Relaxed structures from a DFT study of P on N's site at the threading screw (c-type) dislocation in AlN (P63mc)

They can include metastable forms and reference structures, such as a clean host or a free molecule. Learned potentials proposed many of the starting structures, and made any amorphous part.

The defect in the dipole's cell (Al336N335P, charge -1, net moment 1 μB), relaxed in r2SCAN:
672
Lattice="17.0646 -18.8737 2.4891 20.2065 18.8737 -2.4891 0 0 9.9566" pbc="T T T"
N 26.638 11.699 -1.448
N 15.853 14.317 -1.351
N 17.378 11.667 -1.341
N 23.542 11.714 -1.262
N 20.451 11.703 -1.225
N 18.905 14.411 -1.137
N 22 14.415 -1.084
Al 14.234 9.868 -1.004
Al 26.663 9.891 -0.909
N 20.443 17.119 -0.853
Al 15.8 7.214 -0.811
Al 25.091 7.224 -0.772
Al 17.349 9.882 -0.766
Al 15.801 12.536 -0.834
Al 20.444 9.9 -0.665
Al 23.547 9.909 -0.712
Al 25.112 12.588 -0.704
Al 18.894 7.193 -0.641
Al 21.992 7.21 -0.624
Al 18.892 12.594 -0.646
Al 21.998 12.598 -0.601
Al 17.33 15.287 -0.566
Al 17.346 4.502 -0.539
Al 23.551 4.534 -0.505
Al 20.447 4.504 -0.445
Al 20.443 15.29 -0.434
Al 18.91 1.811 -0.202
Al 22.02 1.814 -0.18
Al 25.106 1.901 -0.228
N 4.913 4.508 -0.125
Al 1.796 0.89 0.04
Al 17.328 -0.877 0.121
Al 20.452 -0.877 0.133
Al 4.892 0.886 0.062
Al 32.783 0.906 0.068
Al 35.955 0.887 0.052
N 32.811 4.5 0.099
N 7.978 4.611 0.094
Al 14.132 -0.921 0.209
Al 23.579 -0.873 0.221
Al 7.934 0.927 0.236
N 9.332 2.072 0.164
N 28.132 -2.154 0.396
N 9.594 7.196 0.419
Al 15.778 -3.575 0.504
Al 6.448 3.594 0.469
Al 25.082 -3.628 0.645
Al 26.673 -1.129 0.614
N 29.66 4.439 0.581
N 11.156 4.495 0.597
N 11.151 9.872 0.579
N 29.806 -4.57 0.738
Al 11.059 1.495 0.671
Al 31.276 3.495 0.735
Al 12.672 -3.526 0.819
Al 7.973 6.342 0.816
N 12.705 7.191 0.778
N 28.173 7.189 0.816
Al 9.443 3.765 0.882
N 14.258 9.876 0.897
Al 26.606 -6.359 0.964
N 7.976 -4.477 1.031
Al 29.746 -1.385 1.011
N 12.871 1.954 1.047
N 26.626 9.885 0.991
Al 28.14 -3.81 1.113
N 31.5 -1.972 1.053
N 14.278 4.546 1.112
N 26.571 4.487 1.083
N 15.813 7.2 1.089
N 25.057 7.206 1.122
N 17.358 9.891 1.133
N 15.813 12.576 1.063
Al 11.131 -6.279 1.156
N 9.561 -1.734 1.201
Al 29.759 6.245 1.184
Al 11.114 6.293 1.182
N 20.44 9.903 1.236
N 23.529 9.911 1.188
N 25.086 12.605 1.197
Al 9.568 -8.984 1.277
Al 29.753 -6.346 1.319
N 4.896 -4.464 1.316
N 18.893 7.183 1.259
N 21.978 7.196 1.278
Al 12.671 8.984 1.341
N 18.9 12.611 1.255
N 21.99 12.613 1.299
N 17.352 15.318 1.33
N 17.341 4.47 1.361
N 23.517 4.486 1.398
Al 28.216 8.973 1.418
Al 8.013 -6.295 1.522
Al 9.564 -3.616 1.491
N 6.427 -1.768 1.503
N 34.399 -1.736 1.544
Al 28.116 3.546 1.533
N 20.43 4.477 1.455
Al 14.232 11.667 1.491
N 20.447 15.313 1.465
Al 31.336 -3.698 1.617
N 3.344 -1.761 1.631
N 15.768 1.745 1.598
Al 12.701 3.673 1.569
Al 14.234 6.336 1.59
Al 26.643 6.296 1.584
Al 15.789 8.996 1.631
Al 26.648 11.655 1.633
N 18.873 1.768 1.699
N 21.956 1.768 1.723
N 24.967 1.751 1.671
Al 25.096 8.994 1.69
Al 17.343 11.682 1.74
Al 15.785 14.368 1.717
N 27.851 1.706 1.812
Al 17.333 6.293 1.825
Al 18.891 8.989 1.799
Al 21.994 9 1.822
Al 23.548 11.695 1.816
Al 6.464 -3.604 1.889
N 1.795 0.933 1.94
N 35.947 0.942 1.946
Al 15.771 3.603 1.932
Al 20.44 6.297 1.921
Al 23.544 6.306 1.857
Al 20.441 11.696 1.851
Al 18.881 14.394 1.939
Al 3.35 -3.592 2.041
N 17.312 -0.93 2.017
N 20.437 -0.924 2.034
N 4.897 0.935 1.967
N 32.731 1.02 2.005
Al 25.084 3.604 1.987
Al 21.994 14.389 1.993
N 14.104 -0.975 2.131
N 23.558 -0.939 2.13
Al 32.79 -0.892 2.143
N 7.939 0.942 2.1
Al 18.881 3.602 2.098
Al 21.986 3.605 2.116
Al 7.883 -0.886 2.204
Al 10.679 -0.73 2.187
Al 29.258 0.564 2.2
Al 14.136 0.944 2.201
Al 20.433 17.079 2.224
N 15.745 -14.363 2.349
N 18.868 -14.369 2.292
N 18.879 -3.607 2.292
N 21.993 -3.613 2.344
Al 1.789 -0.901 2.329
Al 4.887 -0.907 2.305
Al 35.944 -0.896 2.303
N 15.76 -3.614 2.4
N 26.644 -1.064 2.439
Al 26.382 0.795 2.45
Al 17.316 0.91 2.361
Al 20.419 0.914 2.415
N 10.963 0.987 2.424
N 6.468 3.621 2.374
N 17.316 -11.68 2.48
N 20.426 -11.676 2.474
N 18.876 -8.984 2.518
N 17.323 -6.293 2.499
N 20.433 -6.291 2.47
N 25.093 -3.657 2.548
Al 23.476 0.914 2.455
N 14.198 -11.67 2.635
N 23.521 -11.65 2.612
N 15.768 -8.994 2.611
N 21.98 -8.98 2.573
N 23.542 -6.313 2.595
Al 3.347 1.786 2.639
N 14.212 -6.332 2.681
N 12.643 -3.677 2.724
Al 15.751 -1.766 2.744
Al 18.879 -1.778 2.702
Al 34.381 1.793 2.661
N 9.548 3.691 2.74
N 31.287 3.695 2.657
N 8.019 6.321 2.715
Al 17.309 -15.288 2.814
Al 20.415 -15.293 2.824
N 12.641 -8.984 2.849
N 25.097 -9.004 2.77
Al 21.989 -1.783 2.755
Al 6.429 1.785 2.756
Al 14.199 -15.288 2.935
N 11.068 -11.678 2.931
N 26.647 -6.344 2.864
N 29.746 -1.177 2.904
Al 18.871 -12.594 3.005
Al 17.334 -4.475 2.984
Al 20.432 -4.476 2.957
N 28.19 -3.73 2.996
Al 25.065 -1.84 2.977
Al 9.489 1.844 3.037
Al 4.902 4.485 2.951
Al 15.768 -12.591 3.081
Al 21.965 -12.589 3.074
Al 17.331 -9.895 3.126
Al 20.423 -9.888 3.111
Al 18.882 -7.182 3.083
Al 21.971 -7.184 3.136
N 11.084 -6.295 3.057
Al 23.521 -4.502 3.088
Al 32.881 4.545 3.136
N 11.153 6.27 3.082
N 29.738 6.344 3.08
Al 23.509 -9.877 3.245
N 9.529 -8.983 3.175
Al 15.792 -7.201 3.185
N 29.78 -6.325 3.217
Al 14.247 -4.535 3.175
Al 7.972 4.517 3.226
N 12.703 8.964 3.241
Al 12.657 -12.59 3.297
Al 14.225 -9.888 3.287
Al 25.065 -7.212 3.336
Al 12.734 -1.956 3.316
Al 31.344 1.972 3.251
N 28.186 9.008 3.319
N 7.953 -6.323 3.422
Al 26.593 -4.551 3.407
N 9.423 -3.72 3.361
Al 28.198 -1.907 3.426
N 28.072 3.822 3.412
N 14.26 11.663 3.389
Al 26.628 -9.89 3.505
Al 12.678 -7.199 3.454
N 31.333 -3.604 3.508
N 12.669 3.517 3.466
N 14.246 6.267 3.484
N 26.585 6.372 3.48
Al 9.56 7.185 3.49
N 15.805 8.97 3.529
N 26.63 11.685 3.534
Al 11.115 -9.9 3.574
Al 28.184 -7.209 3.639
Al 11.102 -4.509 3.649
Al 29.739 4.558 3.633
N 25.067 9.02 3.588
N 17.365 11.675 3.636
N 15.837 14.362 3.605
Al 11.07 4.489 3.694
N 17.345 6.267 3.724
N 18.901 8.977 3.697
N 21.987 8.997 3.723
Al 11.118 9.877 3.659
N 23.54 11.715 3.716
Al 9.563 -7.208 3.805
Al 29.738 -4.539 3.822
N 6.426 -3.571 3.798
N 10.968 -1.379 3.789
N 29.659 1.363 3.751
N 15.786 3.561 3.822
N 20.437 6.278 3.819
N 23.521 6.294 3.756
N 20.45 11.7 3.752
N 18.906 14.403 3.841
N 3.335 -3.564 3.941
N 25.052 3.585 3.876
Al 12.659 7.183 3.867
Al 28.209 7.21 3.889
N 22.002 14.415 3.895
N 32.811 -0.821 4.049
N 18.883 3.574 3.996
N 21.974 3.578 4.015
Al 14.224 9.875 3.975
Al 7.964 -4.592 4.145
N 7.905 -0.868 4.051
N 14.129 0.865 4.117
Al 27.95 2.056 4.058
Al 26.656 9.886 4.072
Al 15.789 12.565 4.132
N 20.457 17.113 4.125
Al 9.288 -2.054 4.191
Al 31.149 -1.779 4.161
N 1.79 -0.871 4.228
N 4.879 -0.872 4.205
N 35.952 -0.864 4.199
Al 14.197 4.483 4.165
Al 26.592 4.63 4.182
Al 15.774 7.187 4.166
Al 25.081 7.24 4.207
Al 17.337 9.881 4.21
N 26.496 0.832 4.292
N 17.312 0.878 4.254
N 20.425 0.884 4.314
Al 12.465 1.765 4.278
Al 18.882 7.191 4.335
Al 20.439 9.897 4.313
Al 23.543 9.912 4.266
Al 18.89 12.588 4.332
Al 25.111 12.591 4.274
Al 4.895 -4.497 4.394
N 23.503 0.885 4.354
Al 17.314 4.494 4.437
Al 21.987 7.207 4.354
Al 21.997 12.598 4.378
Al 17.336 15.276 4.413
N 3.385 1.815 4.538
Al 20.431 4.505 4.531
Al 23.536 4.52 4.47
Al 20.446 15.286 4.544
Al 6.428 -1.806 4.637
N 15.816 -1.819 4.64
N 18.905 -1.806 4.601
Al 34.349 -1.785 4.591
Al 15.712 1.803 4.618
N 34.48 1.856 4.551
N 20.424 -15.257 4.725
N 17.312 -15.249 4.714
Al 3.339 -1.801 4.716
N 22.017 -1.808 4.656
N 6.52 1.809 4.658
N 14.197 -15.23 4.829
Al 18.863 1.812 4.772
Al 21.97 1.825 4.822
Al 25.058 1.845 4.78
N 18.878 -12.571 4.905
N 17.342 -4.499 4.883
N 20.452 -4.493 4.859
N 25.137 -1.828 4.865
N 9.704 1.852 4.895
N 4.941 4.501 4.854
N 15.765 -12.56 4.98
N 21.984 -12.569 4.975
N 17.334 -9.886 5.025
N 20.437 -9.88 5.012
N 18.891 -7.188 4.984
N 21.997 -7.187 5.037
N 23.564 -4.505 4.99
Al 1.821 0.892 5.017
Al 36.002 0.901 5.014
N 32.935 4.67 5.03
Al 17.304 -17.081 5.113
N 23.54 -9.878 5.144
N 15.795 -7.216 5.084
N 14.275 -4.604 5.071
N 12.917 -2.066 5.15
Al 17.357 -0.879 5.09
Al 20.453 -0.877 5.112
Al 4.933 0.883 5.051
Al 32.981 0.948 5.134
N 31.615 2.153 5.098
N 8.059 4.51 5.116
N 12.654 -12.517 5.184
N 14.215 -9.862 5.184
N 25.105 -7.208 5.234
Al 14.312 -0.924 5.235
Al 23.555 -0.868 5.205
Al 8.129 0.921 5.165
N 26.665 -4.524 5.295
Al 15.766 -14.385 5.431
Al 18.869 -14.391 5.37
N 26.661 -9.897 5.403
N 12.654 -7.189 5.355
Al 18.897 -3.572 5.372
Al 21.997 -3.572 5.426
N 28.33 -1.786 5.352
Al 26.677 -0.84 5.412
N 9.608 7.188 5.388
N 11.094 -9.862 5.472
N 28.221 -7.214 5.537
Al 20.438 -6.272 5.55
Al 15.8 -3.591 5.466
Al 6.475 3.577 5.464
N 29.758 4.601 5.515
Al 17.331 -11.691 5.558
Al 20.424 -11.687 5.552
Al 18.884 -8.982 5.596
Al 17.345 -6.281 5.573
N 11.091 -4.49 5.55
Al 25.092 -3.579 5.647
Al 11.184 -1.501 5.644
Al 29.873 1.56 5.566
N 11.179 4.493 5.588
N 11.151 9.873 5.557
Al 14.231 -11.666 5.706
Al 23.51 -11.674 5.7
Al 15.797 -8.996 5.689
Al 21.976 -8.977 5.655
N 9.537 -7.185 5.705
Al 23.536 -6.281 5.678
N 29.787 -4.526 5.712
Al 25.077 -8.993 5.85
Al 14.271 -6.341 5.772
Al 9.579 3.52 5.804
Al 31.442 3.859 5.781
Al 8.015 6.287 5.786
N 12.701 7.181 5.763
N 28.175 7.237 5.795
Al 12.678 -8.984 5.925
Al 26.633 -6.302 5.941
Al 12.803 -3.766 5.854
N 28.118 2.064 5.929
N 14.254 9.872 5.872
Al 11.12 -11.663 6.002
N 7.963 -4.541 6.05
Al 28.193 -3.575 6.014
N 9.373 -1.953 6.004
N 14.267 4.48 6.047
N 26.543 4.62 6.045
N 26.633 9.921 5.972
N 15.827 12.55 6.03
Al 11.128 -6.295 6.12
N 31.344 -1.807 6.117
N 15.805 7.182 6.061
N 25.052 7.25 6.104
N 17.358 9.878 6.108
N 12.688 1.733 6.212
Al 11.111 6.275 6.171
Al 29.782 6.346 6.188
N 18.893 7.181 6.236
N 20.44 9.904 6.214
N 23.526 9.928 6.165
N 18.904 12.604 6.234
N 25.095 12.621 6.173
Al 9.569 -8.985 6.251
Al 29.735 -6.305 6.301
N 4.896 -4.459 6.294
N 17.343 4.474 6.339
N 21.976 7.205 6.253
Al 12.671 8.978 6.319
N 21.994 12.618 6.277
N 17.363 15.303 6.32
N 20.44 4.479 6.433
N 23.52 4.505 6.367
Al 28.219 9.012 6.402
N 20.456 15.312 6.443
Al 8.007 -6.334 6.524
Al 9.541 -3.676 6.519
Al 31.31 -3.634 6.53
N 34.425 -1.772 6.493
N 6.474 -1.74 6.534
N 15.823 1.774 6.522
Al 12.681 3.614 6.502
Al 28.183 3.797 6.453
Al 14.228 6.294 6.543
Al 14.233 11.664 6.458
N 3.361 -1.758 6.617
Al 26.637 6.371 6.6
Al 15.785 8.984 6.603
Al 26.669 11.698 6.613
Al 29.864 -0.95 6.739
N 18.904 1.773 6.673
N 22.017 1.783 6.719
N 25.151 1.825 6.667
Al 25.096 9.028 6.674
Al 17.351 11.664 6.716
Al 15.816 14.312 6.704
Al 17.334 6.295 6.803
Al 23.545 6.325 6.83
Al 18.894 8.986 6.776
Al 21.995 9.007 6.8
Al 20.447 11.695 6.83
Al 23.555 11.708 6.795
Al 6.47 -3.6 6.868
N 1.833 0.932 6.918
N 4.946 0.935 6.946
N 36.025 0.94 6.917
Al 15.78 3.609 6.909
Al 20.443 6.3 6.898
Al 18.895 14.386 6.919
N 17.345 -17.047 7.01
Al 3.355 -3.59 7.024
N 17.357 -0.927 6.996
N 20.464 -0.917 7.012
N 33.05 0.928 6.982
Al 25.115 3.679 6.955
Al 22.005 14.393 6.972
Al 8.104 -0.944 7.148
N 14.307 -0.941 7.101
N 23.583 -0.903 7.098
Al 32.888 -0.897 7.121
N 8.152 0.979 7.084
Al 18.892 3.606 7.073
Al 22.004 3.619 7.102
Al 11.584 0.706 7.189
N 30.123 0.817 7.197
Al 14.373 0.884 7.215
Al 26.928 1.215 7.168
Al 20.451 17.079 7.201
N 18.888 -14.367 7.271
N 15.779 -14.347 7.331
N 18.897 -3.603 7.272
N 22.01 -3.596 7.325
Al 1.804 -0.902 7.307
Al 4.924 -0.905 7.289
Al 35.962 -0.899 7.27
N 26.733 -0.79 7.346
Al 17.364 0.915 7.336
N 20.445 -6.288 7.45
N 15.784 -3.615 7.372
N 11.272 -1.009 7.414
Al 20.466 0.92 7.39
Al 23.613 0.95 7.404
N 6.492 3.618 7.359
N 17.333 -11.671 7.458
N 20.442 -11.678 7.453
N 18.887 -8.981 7.497
N 17.337 -6.292 7.474
N 25.126 -3.579 7.537
N 23.548 -11.678 7.596
N 14.236 -11.616 7.606
N 15.784 -8.976 7.589
N 21.994 -8.981 7.554
N 23.557 -6.29 7.576
Al 3.378 1.786 7.614
N 31.338 3.731 7.627
N 25.104 -9.003 7.747
N 14.231 -6.314 7.673
N 12.7 -3.693 7.714
Al 18.91 -1.773 7.684
Al 22.024 -1.76 7.734
Al 6.504 1.768 7.692
Al 34.505 1.796 7.684
Al 31.538 1.874 7.701
N 9.608 3.675 7.709
N 8.033 6.33 7.677
Al 17.331 -15.284 7.795
Al 20.434 -15.293 7.802
N 12.653 -8.96 7.826
N 26.655 -6.332 7.832
Al 15.822 -1.781 7.765
Al 14.227 -15.257 7.901
N 11.096 -11.623 7.909
Al 20.449 -4.47 7.935
N 28.207 -3.665 7.899
Al 25.155 -1.706 7.889
Al 4.915 4.478 7.933
Al 18.883 -12.592 7.984
N 11.089 -6.266 8.022
Al 17.35 -4.477 7.959
Al 12.761 -1.851 8.028
Al 15.783 -12.574 8.054
Al 21.979 -12.596 8.056
Al 17.341 -9.887 8.105
Al 20.433 -9.887 8.09
Al 18.892 -7.179 8.061
Al 21.986 -7.177 8.113
Al 23.55 -4.465 8.06
N 11.158 6.29 8.073
N 29.754 6.33 8.085
Al 23.524 -9.891 8.221
N 9.534 -8.95 8.154
Al 15.806 -7.189 8.172
N 29.77 -6.313 8.199
Al 14.278 -4.516 8.202
Al 8.001 4.53 8.155
Al 32.898 4.534 8.163
N 12.709 8.971 8.219
Al 12.713 -12.494 8.287
Al 14.243 -9.854 8.267
Al 25.074 -7.206 8.307
Al 26.623 -4.53 8.343
Al 9.522 1.951 8.29
N 28.12 3.79 8.258
N 28.187 9.003 8.3
Al 12.685 -7.178 8.427
N 7.992 -6.259 8.419
N 31.391 -3.699 8.421
N 9.574 -3.52 8.417
N 12.823 3.717 8.371
N 14.288 6.32 8.444
N 14.277 11.645 8.359
Al 26.63 -9.899 8.48
Al 28.129 -1.918 8.507
N 26.595 6.346 8.49
Al 9.562 7.186 8.473
N 15.822 8.982 8.503
Al 11.125 -9.858 8.556
Al 28.182 -7.207 8.618
Al 11.172 -4.491 8.649
N 29.839 -1.244 8.614
Al 29.728 4.487 8.616
N 25.073 9.019 8.57
Al 11.119 9.866 8.637
Al 11.144 4.503 8.655
N 17.359 6.274 8.705
N 23.52 6.302 8.729
N 18.909 8.976 8.676
N 21.989 9 8.701
Al 9.58 -7.178 8.797
Al 29.748 -4.518 8.784
N 6.455 -3.553 8.759
N 11.286 1.366 8.781
N 15.818 3.573 8.819
N 25.055 3.618 8.847
N 20.445 6.278 8.798
Al 12.677 7.194 8.834
N 3.352 -3.562 8.922
Al 28.217 7.193 8.872
N 32.908 -0.866 8.996
N 18.905 3.573 8.972
N 21.992 3.582 9
Al 8.042 -4.481 9.106
N 8.113 -0.862 9.063
N 14.351 0.866 9.061
Al 26.695 4.524 9.133
Al 31.459 -1.989 9.168
Al 9.774 -1.764 9.218
N 1.809 -0.872 9.206
N 4.93 -0.871 9.182
N 35.975 -0.868 9.171
Al 29.751 0.637 9.163
N 17.375 0.879 9.235
Al 12.964 2.049 9.193
Al 14.279 4.588 9.165
N 20.465 0.882 9.287
N 23.591 0.885 9.297
Al 4.923 -4.482 9.37
N 3.352 1.816 9.512
Al 6.529 -1.797 9.556
N 18.89 -1.802 9.585
N 22.024 -1.797 9.637
Al 34.402 -1.793 9.596
P 27.307 0.999 9.552
N 6.439 1.826 9.587
N 31.234 1.806 9.587
N 34.389 1.818 9.584
N 20.439 -15.257 9.702
N 17.329 -15.249 9.697
Al 3.37 -1.798 9.686
N 15.746 -1.803 9.666
Al 15.821 1.808 9.659
N 14.219 -15.236 9.809
N 20.444 -4.489 9.836
N 25.135 -1.85 9.805
N 18.881 -12.568 9.883
N 17.321 -4.49 9.862
N 12.566 -1.852 9.884
N 15.77 -12.553 9.955
N 21.989 -12.575 9.955
N 17.327 -9.876 10.005
N 20.434 -9.88 9.99
N 18.882 -7.182 9.963
N 21.988 -7.19 10.012
N 23.55 -4.516 9.96
Al 17.347 -17.082 10.096
N 23.535 -9.885 10.118
N 15.772 -7.186 10.069
N 14.2 -4.507 10.092
N 12.671 -12.523 10.188
N 14.213 -9.856 10.167
N 25.086 -7.235 10.206
N 26.632 -4.617 10.245
Al 18.88 -14.388 10.348
N 12.641 -7.179 10.326
Al 18.886 -3.571 10.349
Al 15.778 -14.377 10.403
N 26.659 -9.901 10.382
Al 21.993 -3.572 10.399
Al 17.332 -11.684 10.536
Al 20.426 -11.687 10.53
N 11.095 -9.861 10.454
N 28.218 -7.23 10.52
Al 20.432 -6.271 10.526
N 11.071 -4.491 10.542
Al 18.881 -8.978 10.574
Al 21.972 -8.98 10.629
Al 17.335 -6.272 10.556
Al 14.24 -11.662 10.695
Al 23.515 -11.679 10.669
Al 15.788 -8.978 10.67
N 9.54 -7.178 10.694
Al 14.232 -6.288 10.746
Al 23.526 -6.293 10.65
Al 25.068 -9.01 10.826
Al 12.676 -8.975 10.906
Al 11.124 -11.667 10.991
N 17.307 -17.056 11.997
